DFT results

[HSE06] cadmium zinc arsenide CdZnAs4 [P21/c, No. 14]: computed least direct gap = 0.95 eV, computed band gap with spin-orbit coupling = 0.92 eV, density = 5.17 g/cm³, energy above competing phases = -8 meV/atom
[r2SCAN+rVV10] PdTeS [P3m1], (01-11) surface: surface energy = 0.6 J/m2
[the study of adsorption in HSE06 (starting from r2SCAN+rVV10's structures)] barium mercury selenide BaHgSe2 [I4/mcm, No. 140], (112)-oriented surface: adsorption energy of O by HSE06 = 1.75 eV, adsorption energy of S by HSE06 = 0.82 eV, adsorption energy of O less that of S by HSE06 = 0.93 eV
[DD-r2SCANH with spin-orbit coupling] Sr4CuSbTe3 [P63/mmc]: computed band gap = 1.3 eV
[r²SCAN] titanium cobalt beryllium silicide Ti3Co4Be7Si [Fm-3m, No. 225]: volume = 10 Å³/atom
[r²SCAN] Sr2ZrTiO6 [P21/c]: magnetic moment = 0.0 μB/atom
[HSE06 with spin-orbit coupling] beta-InSe [P63/mmc]: excess of the least direct gap over the band gap by HSE06 with spin-orbit coupling = 0.00 eV, narrowing of HSE06's band gap by spin-orbit coupling = 0.03 eV
[r²SCAN] Ti3O3N2 [Cmcm]: computed band gap = 1.9 eV
[r²SCAN] intermetallic Ca2Mg9Rh4 [I4/mmm, No. 139], neutral Rh vacancy, Rh-rich: formation energy = 0.4 eV
[r²SCAN] copper gold oxide Cu2AuO4 [C2/m, No. 12]: density = 8.06 g/cm³, cohesive energy = 3.72 eV/atom, states at Fermi level = 0.323 per eV per atom
[PBEsol] uranium zirconium nitride UZrN2 [R-3m, No. 166]: volume = 13 Å³/atom
[HSE06 with spin-orbit coupling] CuVS3 [Pmn21]: computed band gap = 1.1 eV
[r²SCAN] ScHfZr3C4Sb [P63mc, No. 186]: magnetic moment = 0.0 μB/atom
[r²SCAN] cesium neodymium terbium telluride Cs2NdTbTe4 [P2/m, No. 10]: bulk modulus = 28 GPa
[r²SCAN] Ni2Cu5Sn4Sb4 [P-3m1]: formation energy = 0.0 eV/atom
[r2SCAN+rVV10] Tl4BrCl3 (321) surface [Im-3m, No. 229]: surface energy = 0.3 J/m2
[r2SCAN+rVV10] ZnInGeAs3 [Cm, No. 8]: density = 5.47 g/cm³, energy above competing phases = 26 meV/atom, cohesive energy = 3.17 eV/atom
[r2SCAN+rVV10] GeSi8 [P21, No. 4]: magnetic moment = 0.0 μB/atom
[r²SCAN] Rb2Ba3Cr3Re2O20 [I-4, No. 82]: magnetic moment = 0.0 μB/atom
[G₀W₀@r2SCAN] Hg(NH2)Cl (mercury(II) amidochloride) [Pmma, No. 51]: computed band gap by G0W0 = 4.76 eV
[r2SCAN+rVV10] intermetallic ThZr2 (11-20) surface [P6/mmm, No. 191]: work function = 3.8 eV
[HSE06+D3] InMoO4(OH) [P-1, No. 2]: computed band gap = 4.9 eV
[r2SCAN+rVV10] K3Na(TeO3)2 [P-3, No. 147]: electron effective mass = 1.06 m_e
[r²SCAN] Y5Os3 [P4/ncc]: magnetic moment = 0.0 μB/atom